Calculations on zinc silicon nitride [#160] with DFT-PBE (remark: without LO-TO splitting) yield a highest phonon wavenumber at q = 0 (without LO–TO splitting) of 985 cm-1. With SevenNet-0 (machine-learned potential), we obtain for Si2P2S [#36] (remark: without LO-TO splitting) a highest phonon wavenumber at q = 0 (without LO–TO splitting) of 428 cm-1. With DFT-PBEsol, we obtain for titanium orthosilicate [#65] a hole effective mass (harmonic mean over directions) of 1.905 m₀. Calculations on a neutral Ga-on-Al antisite defect (Ga_Al) in ordered Ga0.5Al0.5P [#160] (28-atom cell, μi = μi(pure element)) with DFT (LDA) (remark: doubtful: it includes the strain energy of another functional's geometry) yield a defect formation energy of 0.1 eV. Calculations on the (110) surface of LaIrP [I41md] (7.3 Å film) with DFT-PBE yield an E_vac − EF of 3.2 eV. Calculations on the (001) face of petříčekite (copper diselenide) (film thickness 9.5 Å) with PET-MAD-S 1.6 (machine-learned potential) yield a surface energy σ of 0.4 J m-2. Calculations on TiSn2SiO8 [#12] with DFT-PBEsol (remark: doubtful: it includes the strain energy of another functional's geometry) yield a ΔHf of -2.3 eV atom⁻¹. With DFT-r2SCAN, we obtain for TiSi2-type titanium digermanide a density of states within about 0.2 eV of the Fermi energy of 0.337 states/eV per atom.